DFT results

diamond cubic Si (Fd-3m), interstitial Os, charge +1, spin 1/2, about D2d symmetry, nucleus: Si with 4 Si at 2.33 to 2.39 Å and 1 Os at 2.46 Å, 2.46 Å from the atom with the most spin, mean of 4 alike
functional: HSE
remark: sensitive to the k-mesh
spin-up minus spin-down electron count in the atom's Voronoi cell: 0.072 electrons
s contribution to the site's PAW-sphere spin magnetisation: 0.002 electrons
site-projected net spin of p character (PAW sphere): 0.029 electrons
atomic d spin population ρd (PAW sphere): -0.001 electrons